{"compound": "GaInAlTe2S2", "space_group": "Pm", "method": "PET-OMat-S (machine-learned potential)", "Debye temperature from elastic constants [K]": 155.6}
{"compound": "Al2CS(11-20) slab", "space_group": "R3m", "system": "10.4 Å thick layer", "method": "HSE06", "calculated minimum direct band gap [eV]": 1.746}
{"compound": "ZrHfSi2", "space_group": "P21/m", "method": "PET-OMat-S (machine-learned potential)", "E_form [eV/atom]": -0.9}
{"compound": "SnSi4C3Ge2", "space_group": "Cm", "system": "neutral Ge-on-Si antisite (site 2 of 4), 30-atom cell", "method": "LDA", "density of states within about 0.4 eV of the Fermi energy [states/eV per atom]": 0.133}
{"compound": "ZnMgO2(0 1 0) slab", "space_group": "Pmc21", "system": "22.4 Å thick layer", "method": "MACE-MPA-0 (machine-learned potential)", "E_surf [J/m^2]": 1.2}
{"compound": "Cs6O2ICl(11-20) slab", "space_group": "P-6m2", "system": "16.2 Å thick layer", "method": "LDA", "remark": "doubtful: it includes the strain energy of another functional's geometry", "E_surf [J/m^2]": 0.1}
{"compound": "Zr2SSe3", "space_group": "Cm", "system": "neutral Se on the S site, 36-atom supercell, referenced to the pure elements", "method": "PET-MAD-S 1.6+D3(BJ) (machine-learned potential)", "E_form [eV]": 0.5}
{"compound": "Sc2SeTe2", "system": "neutral Sc vacancy in a sheet, calculated in a cell of 35 atoms", "method": "PBE", "work function φ [eV]": 5.7}
{"compound": "MgPb3I8", "space_group": "P2/m", "method": "PBE+D3(BJ)", "E_form [eV/atom]": -1.0}
{"compound": "ThCr2Si2-type BaRu2As2", "space_group": "I4/mmm", "method": "r2SCAN", "density of states within about 0.4 eV of the Fermi energy [states/eV per atom]": 0.373}
{"compound": "rutile GeO2(0 0 1) slab", "system": "7.3 Å thick layer", "method": "SevenNet-l3i5 (machine-learned potential)", "E_surf [J/m^2]": 1.9}
{"compound": "ZrTiSe4", "space_group": "P2/m", "method": "PBE", "calculated band-gap energy [eV]": 0.0}
{"compound": "SnTiSrBaO6", "space_group": "Pmm2", "method": "r2SCAN0", "calculated band-gap energy [eV]": 5.8}
{"compound": "Sn2SSe", "space_group": "R-3m", "method": "PBEsol", "cell parameter a [Å]": 4.129, "unit-cell parameter c [Å]": 20.21, "calculated density [g/cm³]": 5.817, "average nearest-neighbor distance ⟨d_NN⟩ [Å]": 2.899, "smallest interatomic separation [Å]": 2.878}
{"compound": "SbVC2", "space_group": "R3m", "system": "two-dimensional structure, N = 2 layers", "method": "LDA", "calculated minimum direct band gap [eV]": 1.051}
{"compound": "LaPtNiSi2", "space_group": "I4mm", "system": "(100) surface, 6.3 Å film", "method": "PBEsol", "work function φ [eV]": 4.1}
{"compound": "SnZnN2", "space_group": "R3m", "system": "neutral N vacancy (next to 3 Sn and 1 Zn), calculated in a cell of 28 atoms", "method": "PBE", "average displacement of first-nearest-neighbor atoms away from the defect site [Å]": -0.021, "largest displacement of a host atom [Å]": 0.162}
{"compound": "Ga5InTe5Se", "system": "two-dimensional structure", "method": "HSE06", "calculated band-gap energy [eV]": 2.0}
{"compound": "2H-SiC", "space_group": "P63mc", "system": "neutral C vacancy, -0.75% biaxial strain in the (0001) plane, 48-atom supercell", "method": "LDA", "total magnetization of the cell [μ_B]": 0.051, "maximum site-projected spin moment [μ_B]": 0.012}
{"compound": "Al2NP", "space_group": "R-3m", "system": "Si substituting for N, 1 in 7", "method": "r2SCAN", "density of states within about 0.4 eV of the Fermi energy [states/eV per atom]": 0.168}
{"compound": "Ti2Ni", "space_group": "Fm-3m", "method": "PBEsol", "density of states within about 0.2 eV of the Fermi energy [states/eV per atom]": 1.823, "⟨v_F⟩ [10⁵ m/s]": 2.073}
{"compound": "SnGe2O6(0 0 1) slab", "space_group": "C2/c", "system": "8.0 Å thick layer", "method": "PBE", "E_vac − E_CBM [eV]": 5.9}
{"compound": "WGeSi(1 0 0) slab", "space_group": "I4mm", "system": "8.1 Å thick layer", "method": "r2SCAN", "work function φ [eV]": 4.9}
{"compound": "L12 LaSn3", "space_group": "Pm-3m", "system": "(111) surface, 8.3 Å film", "method": "PBE", "remark": "doubtful", "density of states within about 0.2 eV of the Fermi energy [states/eV per atom]": 0.660}